First-principles data

SnIn₂Au₃(010) (space group #11), 7.7 Å thick; rev-vdW-DF2; theoretical band gap 0.0 eV
BaPtCu (space group P-6m2), neutral Pt-on-Cu antisite, 24-atom cell; DFT-r2SCAN; mean outward shift of the defect site's first shell of neighbours 0.064 Å; largest shift of a host atom 0.064 Å
Sn₈InCuAu₆ (space group #164), Bi substituting for Sn (site 2 of 4), 1 in every 24 substituted; DFT (LDA) (remark: doubtful); density of states within about 0.4 eV of the Fermi level 0.363 states/eV per atom
BaSr2RhO5 (space group Immm); HSEsol; largest spin moment on one atom 0.579 μB
GaCu₂Ca₂(100) (space group #71), 6.3 Å thick; DFT-HSE06; work function 2.9 eV
Ni₂Ge (space group #194); DFT-PBEsol; lattice constant a 3.972 Å; lattice constant c 5.014 Å [experiment: a = 3.96 Å (NiAs type)]
GeSi₆C (space group #38), Sb substituting for Ge, 1 in every 4 substituted; DFT-HSE06 (remark: doubtful: it includes the strain energy of another functional's geometry); substitution energy 0.9 eV
SnPt₆Zr (space group #123), W substituting for Zr, 1 in every 4 substituted; r2SCAN+SOC; density of states within about 0.4 eV of the Fermi level 0.413 states/eV per atom
Pd2Au5Ag2, (001) film, about 8 Å thick (on the ordered crystal's own axes), with Hg for the outermost Au; rev-vdW-DF2; work function 4.6 eV
Ti6RuFe (space group I4/mmm); PET-OMat-S (machine-learned potential); formation energy -0.3 eV per atom
CrB (space group Cmcm), (100) surface, 8.7 Å film; DFT-HSE06; theoretical band gap 0.0 eV [experiment: bulk CrB (orthorhombic, Bf type, Cmcm): band gap = 0 eV (metallic, no gap)]
Pt₅ScP (space group #123), neutral Sc vacancy, 28-atom supercell; DFT (LDA); density of states within about 0.4 eV of the Fermi level 0.391 states/eV per atom